HfTaIr [Pmmn] by r²SCAN => formation energy -0.65 eV per atom
Bi5Al3Br12 [R-3c] by r2SCAN+rVV10 => electron mass (in the ab plane) 3.7 m_e, electron mass (along c) 4.3 m_e
orthorhombic SrCaHf<sub>2</sub>O<sub>6</sub> [Pmc2<sub>1</sub>] by r²SCAN => bulk modulus 167 GPa
tetragonal HfTi<sub>4</sub>Bi<sub>4</sub> [I4/m] by r²SCAN => volume 24.4 Å³ per atom
orthorhombic SrCaSi<sub>2</sub> [Pmc2<sub>1</sub>] by r²SCAN (remark: metallic, and in good metals electrons carry most of the heat) => bulk over shear modulus 1.37, longitudinal sound speed 5.82 km/s, transverse sound speed 3.54 km/s, mean sound speed 3.91 km/s, Debye temperature 395 K, minimum lattice thermal conductivity 0.82 W/(m K)
LaNi2PN [Cmcm] by r²SCAN => quadrupole coupling size (N) 2.84 MHz, highest NQR line (N) 2.34 MHz
monoclinic C<sub>12</sub>H<sub>13</sub>ClN<sub>2</sub>O<sub>4</sub> [P2<sub>1</sub>] by r2SCAN+rVV10 => formation energy -0.36 eV per atom
CaIn2I8 [C2/m] by r2SCAN+rVV10 => volume 43.2 Å³ per atom
Th3Si2 [P4/mbm] by r²SCAN => field gradient Vzz (Si) 2.03 ×10²¹ V/m², field gradient's asymmetry (Si) 0.13
monoclinic SrCaAg [C2/m] by r²SCAN => formation energy -0.20 eV per atom
monoclinic Mn<sub>4</sub>Ta<sub>2</sub>O<sub>9</sub> [Cc] by r2SCAN+U => mean Bader basin volume (Mn) 10.2 Å³, mean Bader basin volume (Ta) 9.2 Å³, mean Bader basin volume (O) 12.9 Å³
monoclinic NaLi<sub>3</sub>Np<sub>2</sub>Se<sub>6</sub> [C2/m] by r2SCAN shifted to the HSE06 gap => refractive index at 589 nm (at 14° from c) 2.75, refractive index at 589 nm (at 15° from b) 2.87, refractive index at 589 nm (nearly perpendicular to the bc plane) 3.31